Computed values

Co(O₂)F₂ (space group P2/c, #13) by r2SCAN+U+rVV10 -> density-of-states mass md* for holes 31 m₀, Nv at 300 K 4.3e+21 per cm³, energy offset ΔE to the next same-spin valence band 0.00 eV
BaTe₂ (space group C2/m, #12) by r2SCAN+rVV10 -> density-of-states mass md* for holes 0.51 m₀, Nv at 300 K 9.2e+18 per cm³, energy separation ΔE to the next valence band 1.61 eV
NiTeO₄ (space group Imma, #74) by r2SCAN+U+rVV10 -> density-of-states mass md* for holes 3.1 m₀, Nv at 300 K 1.4e+20 per cm³, energy offset ΔE to the next same-spin valence band 0.06 eV
Gd(NO3)3 (space group P21/c) by r2SCAN+rVV10 -> density-of-states mass md* for holes 13 m₀, Nv at 300 K 1.2e+21 per cm³, energy offset ΔE to the next same-spin valence band 0.01 eV
C₄H₁₂N₂O₈P₂Zn₂ (space group P1̄, #2) by r2SCAN+rVV10 -> density-of-states mass md* for holes 14 m₀, Nv at 300 K 1.3e+21 per cm³, energy separation ΔE to the next valence band 0.05 eV
C₂₂H₂₄La₂O₁₆ (space group P1̄, #2) by r2SCAN+rVV10 -> density-of-states mass md* for holes 8.5 m₀, Nv at 300 K 6.2e+20 per cm³, energy separation ΔE to the next valence band 0.11 eV
SrTcBr6 (space group C2/m) by r2SCAN+rVV10 -> density-of-states mass md* for holes 2.7 m₀, Nv at 300 K 1.1e+20 per cm³, energy offset ΔE to the next same-spin valence band 0.03 eV
Sc₂SeSBr₂ (space group Pmm2, #25) by r2SCAN+rVV10 -> density-of-states mass md* for holes 1.1 m₀, Nv at 300 K 2.8e+19 per cm³, energy separation ΔE to the next valence band 0.11 eV